DFT results

1. hexagonal LuZn2 [P6/mmm]: r2SCAN volume 18.6 A^3/atom
2. tetragonal Rb5AgO2Te [P4/mmm]: HSE06 volume 34.6 A^3/atom
3. TaNi6Ga [P4/mmm]: HSE06 theoretical E_gap 0.00 eV
4. tetragonal BaPbTe2 [P4/mmm]: PET-OMAD-S (machine-learned potential) volume 38.0 A^3/atom
5. monoclinic Pb6S2SeTe3 [C2/m]: r2SCAN lattice constant a 7.705 Å, b-axis lattice constant 13.34 Å, lattice constant c 7.693 Å, mass density 7.881 g/cm3, mean distance to the closest neighbouring atom 3.081 Å, lattice parameter β (conventional cell) 109.5 degrees
6. Hf3NbN4 [Pmmm]: PBEsol+DMFT largest lasting magnetic moment of any d shell in the paramagnetic regime 0.115 μB, largest unscreened (instantaneous) d-shell local moment 1.611 μB, mass enhancement m*/m 1.060
7. In2Al3P5 [R3m], +2% biaxial strain in the (0001) plane: PET-MAD-S 1.6 (machine-learned potential) E_strain 9.113 meV per atom, mean biaxial stress (tension positive) 3.105 GPa
8. tetragonal NaCaIrH6 [P4/nmm]: HSE06 electron band mass 0.53 m_e
9. monoclinic NaSnCl3 [Cm]: PBEsol static εr 24.0
10. hexagonal Mg2ZnBN3 [P63/mmc]: r2SCAN electron band mass 0.25 m_e
11. RbAuF4 [P4/mmm], at 10 GPa: r2SCAN theoretical E_gap 0.00 eV
12. LiAg2PCl6 [R3], -3% biaxial strain in the (0001) plane: PBEsol+D3 theoretical E_gap 2.88 eV